Simulation summary

Si: the Si(001) surface with 2 Br and 2 Si added, structure 9d54e0
functional: PBEsol
energy change from the start: 0.59 eV

HfO2: polar orthorhombic HfO2 with 1 Si, 1 Y and 1 H added, and 2 Hf removed, structure 398786
functional: DFT (r2SCAN)
energy change from the start: -0.10 eV

Al2O3: α-Al2O3 with 1 C and 2 Ga added, and 1 Al and 1 O removed, in charge state −1, structure b573f1
functional: PBEsol
energy change from the start: -1.18 eV

Ge: germanium with 1 F and 1 Ge added, in charge state +1, structure 61c61d
functional: PBEsol
energy change from the start: -0.34 eV

MgO: MgO with 1 C, 2 O, 1 Ti and 1 H added, and 1 Mg removed, in charge state +1, structure aa7563
functional: PBEsol
energy change from the start: 0.77 eV

GaN: GaN with 2 C added and 1 N removed, structure 0486e9
functional: DFT (r2SCAN)
energy change from the start: -0.45 eV

MoSe2: monolayer MoSe2 with 1 F, 2 Mo, 1 O and 2 H added, structure 9ac0fe
functional: PBEsol
energy change from the start: -0.08 eV

AlN: AlN with 2 B and 1 Si added, and 2 Al removed, in charge state +2, structure ce80c2
functional: PBEsol
energy change from the start: 0.60 eV

SiC: 4H-SiC with 2 N and 1 H added, and 3 C removed, in charge state +1, structure f11d50
functional: PBEsol
energy change from the start: -0.29 eV

BN: monolayer hexagonal BN with 2 O added, and 1 B and 2 N removed, structure 708622
functional: PBEsol
energy change from the start: -2.78 eV

C: diamond with 1 C and 3 H added, in charge state +1, structure eecf07
functional: PBEsol
energy change from the start: -0.14 eV

ZrO2: monoclinic ZrO2 with 1 C added and 3 O removed, in charge state −1, structure 9a123b
functional: DFT (r2SCAN)
energy change from the start: -0.88 eV

GaAs: GaAs with 3 As added, in charge state −1, structure 31a392
functional: PBEsol
energy change from the start: 0.23 eV

SiO2: α-quartz with 2 C, 1 O and 2 H added, structure a7edff
functional: DFT (r2SCAN)
energy change from the start: -0.29 eV

MoS2: monolayer MoS2 with 2 O and 1 H added, and 1 Mo removed, structure 7f23a3
functional: DFT (r2SCAN)
energy change from the start: 0.13 eV